Calculated properties

karrooite (magnesium dititanate) by Meep, on r²SCAN+U with the gap of HSE06 -> wire grid polarizer contrast ratio at 365 nm 0.1 dB, wire-grid polarizer transmittance at 365 nm 96 %